Simulation summary

Compound; Space group; Method; Calculated energy gap [eV]
yttrium nickel germanide YNi6Ge6; P6/mmm; HSE06; 0.0